Simulation summary

| crystal | space group | case | method | remark | result |
|---|---|---|---|---|---|
| RbLiZnO2(100) surface | C2/m, monoclinic | slab thickness = 14.3 Å | HSE03 | - | ionisation energy 3.57 eV |
| thallium gallium disulfide | I222, orthorhombic | - | r2SCAN meta-GGA | doubtful | effective mass of electrons 0.39 mₑ |
| In4P3As | R3m | (11-20) surface, 10.5 Å film | PBEsol+D3(BJ) | doubtful: it includes the strain energy of another functional's geometry | surface energy σ 0.90 J m-2 |
| SiSn(010) surface | Pnnm, orthorhombic | H-passivated thin film, t = 12.7 Å | HSE06 hybrid DFT | - | theoretical direct band gap 1.423 eV; surface energy referenced to the bulk and molecular H2 0.260 J m-2 |